DFT-PBEsol gives the band of the O-H stretch of weakly hydrogen-bonded OH bonded to Ru and Si (one mode per cell) at the reacting site after the step O-Ru(EtCp)* + N2H4 → O-Ru(NHNH2)* + EtCpH (earlier: Ru(EtCp)(dmpd) binds at O-H and loses dmpd as Hdmpd; dmpd = 2,4-dimethylpentadienyl) on α-cristobalite SiO2(101) with 4.9 single silanols per nm² (1.6 nm² cell) (remark: not checked against measurements; the product may have lower forms) an infrared intensity (per cell, field normal to the surface) of 1.7 km/mol.

r2SCAN+rVV10 predicts that the band of the wag of AsH2 bonded to Si (one mode per cell) at the reacting site after the step AsH3(g) → AsH2* + H* (at neighbouring atoms of two dimers in one row (bare Si and bare Ge)) on clean Si(001)-2×1 (2.4 nm² cell) (remark: not checked against measurements; the product may have lower forms) has an infrared intensity (per cell, field normal to the surface) of 4.7 km/mol.

DFT-PBEsol predicts that the band of the bend of NH bonded to two Si (2 modes per cell) at the reacting site before the step N-H* + Si(nPr)Cl3 → N-Si(nPr)Cl2* + HCl on (0001) face of beta-Si3N4 carrying 6.0 NH2 sites and 6.0 NH sites per nm² (cell area 1.5 nm²) (remark: not checked against measurements) has an infrared intensity (per cell, field normal to the surface) of 20 km/mol.

r2SCAN+rVV10 predicts that the band of the Si-Si stretch of SiH3 bonded to Si (mixed with the motion of the slab's own bonds; 2 modes per cell) at the reacting site after the step Si2H6(g) → SiH3* + SiH3* (at the two atoms of one dimer (bare Si and bare Si)) on otherwise H-covered Si0.75Ge0.25(001)-2×1 (2.4 nm² cell) (remark: not checked against measurements; the product may have lower forms) has an infrared intensity (per cell, field normal to the surface) of 0.0 km/mol.